{"formula": "Cu4O6SnZr", "sg": "No. 8", "xc": "evGW0@r2SCAN", "calculated band gap Eg [eV]": 0.69}
{"formula": "NbTi2S2Se4", "sg": "P3m1", "xc": "rev-vdW-DF2", "calculated band gap Eg [eV]": 0.00}
{"formula": "Ba3O9W2", "sg": "No. 166", "xc": "DFT-PBEsol", "calculated band gap Eg [eV]": 2.73}
{"formula": "Fe2Si", "sg": "P-3m1", "case": "-0.8% uniaxial strain along [0001]", "xc": "DFT (LDA)", "calculated band gap Eg [eV]": 0.00}
{"formula": "InSb2Zn2", "sg": "No. 139", "case": "biaxially strained by -2.4% in the (110) plane", "xc": "vdW-DF-cx", "calculated band gap Eg [eV]": 0.00}
{"formula": "B5H9", "sg": "I4mm", "xc": "DD-RSH-CAM", "calculated band gap Eg [eV]": 8.61}
{"formula": "Pd4Sc3Zn2", "sg": "No. 12", "xc": "DFT-HSE06", "calculated band gap Eg [eV]": 0.00}
{"formula": "AlCoPtRu", "sg": "No. 216", "xc": "r2SCAN+SOC", "calculated band gap Eg [eV]": 0.00}
{"formula": "In7P2As3Sb2", "sg": "R3m", "case": "+1.5% uniaxial strain along [0001]", "xc": "DFT-HSE06", "calculated band gap Eg [eV]": 0.00}
{"formula": "Cd4Cu2OS5", "sg": "No. 12", "case": "under an applied pressure of 5 GPa", "xc": "DFT-HSE06", "calculated band gap Eg [eV]": 0.00}
{"formula": "trirutile-type F6Li2Ti", "case": "biaxially strained by +2.4% in the (100) plane", "xc": "DFT-HSE06", "remark": "doubtful: the cell may not be fully relaxed", "calculated band gap Eg [eV]": 6.70}
{"formula": "AsBa", "sg": "No. 194", "xc": "SCAN", "calculated band gap Eg [eV]": 0.00}
{"formula": "CuP2Zr", "sg": "No. 129", "case": "under an applied pressure of 6 GPa", "xc": "WC", "calculated band gap Eg [eV]": 0.00}
{"formula": "Sn5C4O", "sg": "R-3m", "xc": "HISS", "calculated band gap Eg [eV]": 0.00}
{"formula": "Ag2HgSSnTe3", "sg": "No. 8", "case": "biaxially strained by -1.6% in the (010) plane", "xc": "evGW@r2SCAN", "remark": "doubtful", "calculated band gap Eg [eV]": 0.22}
{"formula": "La4Se2SnTe", "sg": "No. 139", "xc": "DFT-HSE06", "calculated band gap Eg [eV]": 0.00}
{"formula": "C7H9NO2S", "sg": "No. 1", "case": "under an applied pressure of 2 GPa", "xc": "PBEsol+D3", "calculated band gap Eg [eV]": 3.93}
{"formula": "GeNi2Si3Zr3", "sg": "No. 8", "xc": "DFT-r2SCAN", "calculated band gap Eg [eV]": 0.00}
{"formula": "CuLa3S7Zr", "sg": "No. 173", "case": "(10-10) plane strained biaxially by +2.4%, remaining dimensions unchanged", "xc": "HISS", "calculated band gap Eg [eV]": 3.28}
{"formula": "Cu2ZnSiS4", "sg": "Pmn21", "xc": "DFT-HSE06", "calculated band gap Eg [eV]": 2.73, "observed": "band gap 3.04 eV (orthorhombic, wurtzite-derived)"}
{"formula": "CFe2LaSi2Y", "sg": "No. 8", "case": "+2.4% axial strain along [010] at fixed cross-section", "xc": "WC", "calculated band gap Eg [eV]": 0.00}
{"formula": "Ac2SeH4", "sg": "R-3m", "case": "on the lattice of Ac2SH4", "xc": "DFT-r2SCAN", "calculated band gap Eg [eV]": 3.18}
{"formula": "Cr3Hf2N6Nb", "sg": "No. 156", "case": "under an applied pressure of 2.5 GPa", "xc": "rMGGAC", "remark": "doubtful", "calculated band gap Eg [eV]": 0.00}
{"formula": "WMo2Se4Te2", "sg": "P3m1", "xc": "HSE06+D3", "calculated band gap Eg [eV]": 0.91}
{"formula": "Ag3AlS4", "sg": "Fmm2", "xc": "DFT-HSE06", "calculated band gap Eg [eV]": 0.00}
{"formula": "CuGe2Rb", "sg": "No. 131", "xc": "LC-ωPBE", "calculated band gap Eg [eV]": 5.01}
{"formula": "B2Co3V", "sg": "No. 191", "xc": "r2SCAN+rVV10", "calculated band gap Eg [eV]": 0.00}
{"formula": "B2GeMgO6", "sg": "No. 148", "xc": "DD-RSH-CAM", "calculated band gap Eg [eV]": 8.96}
{"formula": "MgPt2", "sg": "No. 62", "xc": "DFT (LDA)", "calculated band gap Eg [eV]": 0.00}
{"formula": "F6InIr", "sg": "No. 166", "xc": "optPBE-vdW", "remark": "doubtful: it relaxed to a cell whose proportions differ from the given one's by over 8%", "calculated band gap Eg [eV]": 1.39}
{"formula": "MoNbTaW", "sg": "No. 216", "case": "+2.25% axial strain along [001] at fixed cross-section", "xc": "DFT-HSE06", "calculated band gap Eg [eV]": 0.00}
{"formula": "Mo4N4V", "sg": "No. 87", "xc": "SOGGA11", "calculated band gap Eg [eV]": 0.00}